MnSnF4 (space group C2) by r2SCAN+U+rVV10 => Mn 3d orbital occupancy per atom 5.1, occupied Mn 3d band center relative to the valence band maximum -1.76 eV, Sn 5s orbital occupancy per atom 1.7, occupied Sn 5s band center relative to the valence band maximum -3.63 eV, Sn 5p orbital occupancy per atom 0.9, occupied Sn 5p band center relative to the valence band maximum -3.91 eV
FeRhIr2 (space group #139) by r²SCAN => small-sphere absorption in water over the 400–700 nm range 7.2 μm²/μm³, small-sphere absorption in water over the 700–1350 nm range 2.4 μm²/μm³
CaEuTe2 (space group #166) by r2SCAN+rVV10 => occupied Te 5p band centre relative to EF -3.20 eV
Ba2Rh3AgSn4 (space group #115) by r²SCAN => L* (CIELAB colour) 78, colour parameter a* 3, CIELAB b* 12, C* 12
YBiO2S (space group #156) by r²SCAN => density-of-states mass of conduction electrons 2.0 m0, Nc at 300 K 7.2e+19 cm^-3, splitting between the lowest and second-lowest conduction bands 1.62 eV, valence-band hole effective mass 0.72 m0, hole DOS mass mdh 0.92 m0, effective valence band density of states (300 K) 2.2e+19 cm^-3
KPb2Cl5 (space group #14) by r2SCAN+rVV10 => calculated bandgap 4.03 eV [lab value: band gap = 4.79 eV (monoclinic)]
NaW2O2F9 (space group #13) by r2SCAN+rVV10 => atomic volume 14.7 Å3/atom
cubic perovskite BaHfS3 by r2SCAN+rVV10 => second-order elastic constant C11 172 GPa, second-order elastic constant C12 39.8 GPa, second-order elastic constant C44 39.3 GPa